Calculated properties

| Formula | Space group | System | Method | Number of unpaired electrons in the +1 charge state | Number of unpaired electrons in the 0 charge state | Number of unpaired electrons in the -1 charge state |
|---|---|---|---|---|---|---|
| TlTaS3 | Pnma, orthorhombic | W substitutional on Ta (W_{Ta}) | r2SCAN with HSE06 band edges | 0.00 | 1 | 0.00 |